Calculated properties

HfPdNiGa (F-43m) by optB88-vdW -> calculated band gap 0.0 eV
YInOS2 (P4/nmm) by LAK (remark: doubtful: it includes the strain energy of another functional's geometry) -> energy of formation -2.1 eV/atom
ordered Hg0.2Mg0.8Se0.4Te0.6 (R3m), +0.8% strain applied along the [11-20] axis by AM05 -> hole mass (harmonic mean over directions) 0.281 m_e
AsS2 (C2/m) by TPSS -> hole mass (harmonic mean over directions) 0.337 m_e
HfZrPdS6 (P1) by HSEsol -> calculated band gap 1.5 eV
C16H22Br6F2As2Sn (P-1) by SevenNet-l3i5+D3(BJ) (machine-learned potential) (remark: without LO-TO splitting) -> top optical phonon 3144 cm-1
Y2Si2O7 (Fd-3m) by MACE-MPA-0 (machine-learned potential) -> energy of formation -3.2 eV/atom
Ta6W5Nb (Immm) by MACE-MPA-0 (machine-learned potential) -> energy of formation -0.1 eV/atom
ZrIr7 (Fm-3m), -1% uniaxial strain along [110] by r²SCAN -> density 20.16 g/cm³, mean distance to the nearest neighbour 2.733 Å, shortest distance from Zr to its first shell of neighbours 2.733 Å, longest distance from Zr to its first shell of neighbours 2.763 Å, mean transverse strain 0.239 %
Y4Ag2ZnGa (R-3m) by r²SCAN -> lattice constant a 5.093 Å, lattice constant c 25.01 Å, density 6.264 g/cm³, mean distance to the nearest neighbour 3.091 Å, shortest distance from Zn to its first shell of neighbours 3.120 Å, longest distance from Zn to its first shell of neighbours 3.126 Å
Zr4InSiC2 (P-6m2) by r²SCAN -> calculated band gap 0.0 eV
CHBr3 (P63), at 3 GPa by DD-r²SCANH -> calculated band gap 6.0 eV